Formula	Symmetry	Case	Theory	Remark	S (900 K, doping 1e+18 cm⁻³) [μV K⁻¹]	S (900 K, doping 1e+19 cm⁻³) [μV K⁻¹]	S (900 K, doping 1e+20 cm⁻³) [μV K⁻¹]	S (900 K, doping 1e+21 cm⁻³) [μV K⁻¹]
cubic TlPd3O4 (thallium palladium oxide)	Fm-3m	holes	HSE06 + spin-orbit coupling	-	761	563	366	177
triclinic BaY2Si2O7F2	P-1	holes	r²SCAN + spin-orbit coupling	The holes are so heavy that they may hop rather than move in bands, which the calculation assumes	760	561	362	159
tetragonal Cd2SnSiP4	I-4	conduction electrons	r²SCAN + spin-orbit coupling	-	-584	-392	-231	-116
antiperovskite Ba3SnO	Pm-3m	conduction electrons	r²SCAN + spin-orbit coupling	The undoped crystal's own electrons and holes change the coefficient by 10 μV/K or more up to 10¹⁹ per cm³ at 300 K, up to 10²⁰ at 600 K and up to 10²⁰ at 900 K, and the second set's often at heavier doping and lower temperature too. Those values, of which some even have their sign reversed, hang on the overlap, and on giving electrons and holes the same relaxation time. r2SCAN can close a real gap. HSE06 gives these bands a gap of 0.04 eV	37	27	-65	-112